Simulation summary

layered hexagonal AlN co-doped with 6.25 cat% Mg and 2.08 cat% W, held flat, unstressed, disorder represented by a single Al44Mg3WN48 quasirandom cell by DFT (LDA) (remark: the same calculation in HSE06 missed its lab check) -> calculated E_gap (counting any defect levels) 1.02 eV
amorphous indium gallium zinc oxide with an atomic ratio of In:Ga:Zn = 2:1:1, O atom (neighbours Ga at 1.82 Å (which has 4 O), Zn at 1.99 Å (4 O), In at 2.09 Å (5 O); 2.85 Å from the defect) at an O vacancy (charge +2; the missing O was bonded to 2 In and 1 Ga; nearest metals In at 2.2 Å, Ga at 2.9 Å, Zn at 3.2 Å, In at 3.4 Å and Ga at 3.8 Å) by r²SCAN with half a core hole (remark: such values missed their lab check; a learned potential made the glass) -> O K-edge onset energy relative to that of the same atom in the defect-free cell -0.66 eV, O K-edge absorption centroid shift relative to the same atom without the defect -0.05 eV